SiBr3_ads on molybdenum (321) | RPBE//rev-vdW-DF2 (remark: the same calculation in rev-vdW-DF2 missed its lab check; some starts fell apart, so it may be short-lived) | E_form (ref. HBr(g), SiH4(g), H2(g)): -2.72 eV
interstitial Cl in amorphous InGaZnO4 of low density (4.75 g/cm³), mean over sites, Fermi level at the conduction band minimum, against ½Cl2 | HSE06 (remark: a learned potential made the glass; not checked against measurements) | ΔEf (charge -1): -1.87 eV
adsorbed SiClCH₃ on Ru(0001) | r²SCAN+rVV10//rev-vdW-DF2 (remark: the same calculation in rev-vdW-DF2 missed its lab check) | formation energy w.r.t. CH4(g) + SiH4(g) + HCl(g) + H2(g): -2.77 eV